DFT results

Compound; System; Method; Remark; Result
substitutional P on the C site with added H near the SiO2/4H-SiC{0001} interface; in the 4H-SiC, 3.8 Å away from interface 1 with SiO2, Si face (0001); HSE06; "one site in one model; the passivant doesn't stay bonded at the defect; not checked against measurements"; "binding energy (positive if bound) relative to a free H atom (charge 0 before and after) 1.86 eV; binding energy (positive if bound) relative to a free H atom (Fermi level at the VBM of 4H-SiC) 1.41 eV; binding energy (positive if bound) relative to a free H atom (Fermi level at mid-gap of 4H-SiC) 0.28 eV; binding energy (positive if bound) relative to a free H atom (Fermi level at the CBM of 4H-SiC) 1.85 eV"
substitutional N on the Si site with added H near the Si3N4/Si(001) interface; 4.3 angstroms inside the silicon from interface 1; r2SCAN; "one site in one model; not checked against measurements"; binding energy (positive if bound) relative to a free H atom (charge +1 before and after) 1.99 eV